Calculated properties

compound & symmetry & system & functional & remark & result \\
\hline
SiO$_{2}$/Si(110) & - & O atom (bonded to 2 Si at 1.61 to 1.62 Å with an angle of 126°; 2.0 Å from the defect's centre; 5.3 Å into the amorphous SiO2 from the interface) at a Si dangling bond (backed by three O) with added F (charge 0; 4.6 Å into the amorphous SiO2 from the interface) in a stack & HSE06 ΔSCF & atoms' shifts narrowly missed their lab check; one small model of the interface & O 1s binding energy shift relative to the average inside the defect-free amorphous SiO$_{2}$ 0.13 eV \\
amorphous In-Zn oxide (In:Zn = 2:1) & - & O atom (neighbours Zn at 2.12 Å (which has 4 O), In at 2.12 Å (6 O), In at 2.19 Å (6 O), In at 2.30 Å (6 O)), defect-free, quenched sample 6 & LAK ΔSCF on r2SCAN geometries & not checked against measurements; a learned potential made the glass & O 1s BE shift vs. mean O BE of the defect-free film -0.24 eV \\
amorphous In-Ga-Zn oxide (In:Ga:Zn = 3:1:1) & - & O atom (neighbours Ga at 1.84 Å (which has 4 O), Ga at 1.98 Å (5 O), In at 2.14 Å (6 O); 2.47 Å from the defect) at interstitial H (charge -1; as H on metal; nearest metals Ga at 1.8 Å, In at 1.9 Å, Zn at 3.0 Å, In at 3.4 Å and In at 3.4 Å) & r2SCAN ΔSCF & not checked against measurements; a learned potential made the glass; usually not the lowest form at this charge; without the cell's charged background, about 0.2 eV higher per unit of positive charge & O 1s BE shift vs. mean O BE of the defect-free film -0.09 eV \\
amorphous In-Zn-O with In:Zn = 1:2 & - & random atom, defect-free & HSE06 ΔSCF on r2SCAN geometries & not checked against measurements; a learned potential made the glass & ΔE$_{B}$(O 1s) relative to the O average in the defect-free film (mean of 56 sites) -0.01 eV; lowest of 56 site-resolved oxygen 1s binding-energy shifts, with the oxygen mean in the defect-free film taken as zero -0.89 eV; O 1s binding energy minus its mean over O atoms in the defect-free film, highest of 56 sites 0.49 eV; O 1s XPS BE shift variability between sites (1 SD, n = 56) 0.29 eV; ΔBE(O 1s) vs. the defect-free film's O mean, avg. of the 4 sites bonded to 2 In + 1 Zn -0.17 eV; ΔBE(O 1s) vs. the defect-free film's O mean, avg. of the 17 sites bonded to 2 In + 2 Zn -0.08 eV \\
monoclinic ZrO2 & P21/c & Y on Zr's site next to Y on Zr's site, charge 0, atom: O with 1 O at 1.49 Å, 1 Zr at 2.21 Å and 1 Y at 2.23 Å, 2.2 Å from the defect & HSE06 ΔSCF on r2SCAN geometries & such values missed their lab check & oxygen 1s core-electron binding energy minus its value at the same site in the defect-free lattice 2.66 eV; O 1s core-level shift with respect to the site-averaged pristine bulk value 2.41 eV \\
HZO & Pc & Hf-site Ta paired with Hf-site Mg, polar orthorhombic phase, Hf and Zr in alternate (001) planes, charge -1, atom: O with 1 Ta at 1.87 Å, 1 Zr at 2.22 Å and 1 Mg at 2.28 Å, 1.9 Å from the defect & r2SCAN ΔSCF & such values missed their lab check & oxygen 1s core-electron binding energy minus its value at the same site in the defect-free lattice 0.11 eV; O 1s core-level shift with respect to the site-averaged pristine bulk value -0.11 eV; O 1s BE shift due to initial-state effects, relative to the same lattice site in the pristine bulk 0.26 eV; core-hole screening component of the oxygen 1s XPS chemical shift vs. the same crystallographic site in the defect-free crystal -0.15 eV \\
monoclinic HfO2 & P21/c & La on Hf's site next to interstitial Cu, charge 0, atom: O with 1 Cu at 1.96 Å, 2 Hf at 2.11 to 2.12 Å and 1 La at 2.44 Å, 2.0 Å from the defect & PBEsol ΔSCF on r2SCAN geometries & such values missed their lab check & oxygen 1s core-electron binding energy minus its value at the same site in the defect-free lattice 0.10 eV; O 1s core-level shift with respect to the site-averaged pristine bulk value -0.14 eV \\
amorphous In-Zn oxide (In:Zn = 1:3) & - & O atom (neighbours Zn at 1.97 Å (which has 4 O), Zn at 2.02 Å (4 O), Zn at 2.04 Å (4 O), In at 2.22 Å (6 O)), defect-free, quenched sample 5 & r2SCAN ΔSCF & not checked against measurements; a learned potential made the glass & O 1s BE shift vs. mean O BE of the defect-free film 0.36 eV \\
monoclinic gallium oxide & - & Ga-site Si paired with Ga-site Mg, charge 0, on the Ga site with 6 O at 1.94 to 2.07 Å and the Ga site with 4 O at 1.84 to 1.87 Å, atom: O with 1 Si at 1.63 Å, 1 Ga at 1.87 Å and 1 Mg at 2.09 Å, 1.6 Å from the defect & HSE06 ΔSCF on r2SCAN geometries & such values missed their lab check & oxygen 1s core-electron binding energy minus its value at the same site in the defect-free lattice 0.55 eV; O 1s core-level shift with respect to the site-averaged pristine bulk value 0.68 eV \\
cubic scandium oxide & Ia-3 & Sc-site Zr paired with O-site N, charge 0, on the Sc site with 6 O at 2.08 to 2.16 Å, atom: O with 1 Zr at 2.09 Å and 3 Sc at 2.13 to 2.20 Å, 2.1 Å from the defect & PBEsol ΔSCF on r2SCAN geometries & such values missed their lab check & ΔE$_{B}$(O 1s) relative to the perfect crystal 0.25 eV \\
non-crystalline InGaZnO$_{4}$ formed by cooling at 3 kelvin per picosecond & - & O atom (of those within 4 Å) whose 1s level changes most at interstitial H (charge -1) & LAK ΔSCF on r2SCAN geometries & not checked against measurements; a learned potential made the glass; without the cell's charged background, about 0.2 eV higher per unit of positive charge; most sites include a lasting rearrangement of the glass; most sites probably have a lower form & ΔE$_{B}$(O 1s) relative to the O average in the defect-free film (mean of 31 sites) -0.31 eV; lowest of 31 site-resolved oxygen 1s binding-energy shifts, with the oxygen mean in the defect-free film taken as zero -1.16 eV; O 1s binding energy minus its mean over O atoms in the defect-free film, highest of 31 sites 0.75 eV; ΔBE(O 1s) vs. the defect-free film's O mean, avg. of the 5 sites bonded to 1 In + 2 Ga -0.26 eV \\
hexagonal La2O3 & P-3m1 & Ge on La's site, charge -3, atom: O with 1 Ge at 2.09 Å and 5 La at 2.60 to 2.90 Å, 2.1 Å from the defect & r2SCAN ΔSCF & such values missed their lab check & oxygen 1s core-electron binding energy minus its value at the same site in the defect-free lattice 0.31 eV; O 1s core-level shift with respect to the site-averaged pristine bulk value 0.04 eV; O 1s BE shift due to initial-state effects, relative to the same lattice site in the pristine bulk 0.41 eV; core-hole screening component of the oxygen 1s XPS chemical shift vs. the same crystallographic site in the defect-free crystal -0.10 eV \\
amorphous HfO2 on amorphous Al2O3 & - & O atom (bonded to 3 Al at 1.72 to 1.83 Å; 2.3 Å from the defect's centre; 2.6 Å into the amorphous Al2O3 from the interface) at an O vacancy (charge 0; 4.2 Å into the amorphous Al2O3 from the interface) in a stack & PBEsol ΔSCF on HSE06 geometries & atoms' shifts narrowly missed their lab check; one small model of the interface & O 1s core-level shift (CLS) referenced to the same atom in the defect-free cell 0.03 eV; O 1s chemical shift due to initial-state effects, relative to the same atom in the defect-free system 0.28 eV; final-state relaxation contribution to the O 1s BE shift vs. the same atom with no defect -0.25 eV \\
amorphous indium gallium zinc oxide with an atomic ratio of In:Ga:Zn = 2:1:3 & - & O atom (of a hydroxyl; neighbours Zn at 1.93 Å (which has 4 O), Zn at 2.08 Å (5 O), Zn at 2.14 Å (5 O); H at 0.976 Å; 0.98 Å from the defect) at interstitial H (charge -1; as a hydroxyl; nearest metals Zn at 2.3 Å, Zn at 2.4 Å, Zn at 2.5 Å, Zn at 2.6 Å and In at 2.8 Å) & r2SCAN ΔSCF & a learned potential made the glass; metals trap two of the electrons, and in HSE06 such forms are almost never as stable as charge +1; includes a lasting rearrangement of the glass; without the cell's charged background, about 0.2 eV higher per unit of positive charge & O 1s BE shift vs. mean O BE of the defect-free film 1.17 eV \\
bare Al(111) & - & O atom (in CO; bonded to C; O-C 1.14 Å) of the adsorbed product of the step Co(C5H5)(CO)* → Co(C5H5)* + CO* (earlier: CoCp(CO)2 dissociates at its bond to CO), coverage 0.91 per nm² & PBEsol ΔSCF on r2SCAN+rVV10 geometries & not checked against measurements; the product may have lower forms & E$_{B}$(O 1s) plus adsorbate-free surface work function, minus E$_{B}$ of O bonded to C in gaseous CoCp(CO)2 -2.31 eV \\
amorphous In-Zn-O with In:Zn = 1:1 & - & O atom (neighbours Zn at 1.93 Å (which has 4 O), Zn at 1.95 Å (4 O), Zn at 2.17 Å (4 O), In at 2.20 Å (5 O); 2.61 Å from the defect) at an O vacancy (charge +2; the missing O was bonded to 1 In and 3 Zn; nearest metals In at 1.9 Å, Zn at 2.2 Å, Zn at 2.6 Å, Zn at 3.0 Å and Zn at 3.3 Å) & HSE06 ΔSCF on r2SCAN geometries & not checked against measurements; a learned potential made the glass; includes a lasting rearrangement of the glass; without the cell's charged background, about 0.2 eV higher per unit of positive charge & O 1s BE shift vs. mean O BE of the defect-free film 0.17 eV \\
fluorinated (111)-oriented bixbyite Y$_{2}$O$_{3}$ surface with 3.1 μ-F per nm² & - & O atom (in C5HF6O2; bonded to C, and to Y of the surface; one of 2 alike) of reacted hexafluoroacetylacetone (enol) (split into C5HF6O2 (on Y) and H (on O)), coverage 0.52 per nm² & PBEsol ΔSCF on r2SCAN+rVV10 geometries & not checked against measurements; other products may be lower; less sure, as electrons probably drifted into a level that the hole pulls down & core-level O 1s binding-energy shift relative to O bonded to C in gaseous Hhfac -1.94 eV \\
amorphous In-Ga oxide (In:Ga = 1:2) & - & O atom (neighbours Ga at 1.85 Å (which has 4 O), Ga at 1.93 Å (5 O), Ga at 1.93 Å (5 O); 3.09 Å from the defect) at an O vacancy (charge 0; the missing O was bonded to 3 Ga; nearest metals Ga at 1.6 Å, Ga at 1.7 Å, Ga at 2.3 Å, Ga at 2.9 Å and Ga at 3.1 Å) & HSE06 ΔSCF on r2SCAN geometries & not checked against measurements; a learned potential made the glass & O 1s BE shift vs. mean O BE of the defect-free film 0.18 eV \\
amorphous InGaZnO$_{4}$ capped with amorphous HfO$_{2}$ & - & O atom (bonded to 1 In at 2.07 Å, 1 Hf at 2.07 Å and 2 Zn at 2.18 to 2.25 Å; bonded to the added Hf; 2.5 Å into the amorphous InGaZnO4 from the interface) at Hf on Ga's site with added H (charge +2; 2.3 Å into the amorphous InGaZnO4 from the interface) in a stack & r2SCAN ΔSCF on HSE06 geometries & atoms' shifts narrowly missed their lab check; one small model of the interface; includes a wider rearrangement of the stack & O 1s binding energy shift relative to the average inside the defect-free amorphous InGaZnO$_{4}$ 0.08 eV \\
Si(111)–CH$_{3}$ (one Si–CH$_{3}$ bond on each surface Si) & - & O atom (bonded to 2 Si of the surface; one of 2 alike) of reacted RuO4 (split into HORu (with H from the slab, on C) and 3 × O (on Si)), coverage 0.87 per nm² & r2SCAN ΔSCF on r2SCAN+rVV10 geometries & not checked against measurements; other products may be lower & chemical shift ΔE$_{b}$ of the oxygen 1s binding energy relative to oxygen bonded to ruthenium in RuO$_{4}$ vapour -4.35 eV; initial-state component of the O 1s binding energy shift with respect to O bound to Ru in gaseous RuO$_{4}$ -3.40 eV; core-hole screening part of the O 1s CLS relative to O bonded to Ru in an isolated RuO$_{4}$ molecule -0.95 eV \\
monoclinic HfO2(010) between TiN(001) electrodes with 3.7 more O per nm² & - & O atom (bonded to 3 Hf at 2.01 to 2.16 Å; 2.7 Å from the defect's centre; 4.1 Å into the monoclinic HfO2(010) from the electrode's outer plane) at H on O's site (2.0 Å into the monoclinic HfO2(010) from the electrode's outer plane) in a stack & PBEsol ΔSCF on r2SCAN geometries & atoms' shifts narrowly missed their lab check; one small model of the interface & O 1s core-level shift (CLS) referenced to the same atom in the defect-free cell 0.13 eV; O 1s chemical shift due to initial-state effects, relative to the same atom in the defect-free system 0.16 eV; final-state relaxation contribution to the O 1s BE shift vs. the same atom with no defect -0.03 eV \\
amorphous Ga-Zn-O with Ga:Zn = 5:1 & - & O atom (neighbours Ga at 1.92 Å (which has 5 O), Ga at 1.96 Å (5 O), Zn at 1.96 Å (4 O), Zn at 2.18 Å (4 O); 2.53 Å from the defect) at interstitial H (charge -1; as H on metal; nearest metals Zn at 1.7 Å, Ga at 1.7 Å, Zn at 2.8 Å, Ga at 3.1 Å and Ga at 3.1 Å) & LAK ΔSCF on r2SCAN geometries & not checked against measurements; a learned potential made the glass; usually not the lowest form at this charge; without the cell's charged background, about 0.2 eV higher per unit of positive charge & O 1s BE shift vs. mean O BE of the defect-free film -0.90 eV \\
amorphous Ga-Zn-O with Ga:Zn = 1:1 & - & O atom (of a hydroxyl; neighbours Zn at 1.96 Å (which has 4 O), Ga at 2.11 Å (5 O), Zn at 2.27 Å (5 O); H at 0.974 Å; 0.97 Å from the defect) at interstitial H (charge -1; as a hydroxyl; nearest metals Zn at 2.4 Å, Zn at 2.5 Å, Ga at 2.6 Å, Ga at 2.8 Å and Zn at 3.0 Å) & r2SCAN ΔSCF & a learned potential made the glass; metals trap two of the electrons; includes a lasting rearrangement of the glass; without the cell's charged background, about 0.2 eV higher per unit of positive charge & O 1s BE shift vs. mean O BE of the defect-free film 0.57 eV \\
amorphous indium gallium zinc oxide with an atomic ratio of In:Ga:Zn = 1:3:2 & - & O atom (of a hydroxyl; neighbours Ga at 1.95 Å (which has 5 O), Ga at 1.99 Å (5 O); H at 0.974 Å; 0.97 Å from the defect) at interstitial H (charge +1; as a hydroxyl; nearest metals Ga at 2.5 Å, Ga at 2.5 Å, Ga at 3.3 Å, Zn at 3.4 Å and Ga at 3.5 Å) & LAK ΔSCF on r2SCAN geometries & a learned potential made the glass; without the cell's charged background, about 0.2 eV higher per unit of positive charge & O 1s BE shift vs. mean O BE of the defect-free film 2.25 eV \\